[HSE12] Fr2Te3 (space group Cmc21, no. 36): theoretical minimum vertical band gap = 1.595 eV
[r2SCAN+SOC] ScAgSe2 (space group P212121, no. 19): theoretical minimum vertical band gap = 1.077 eV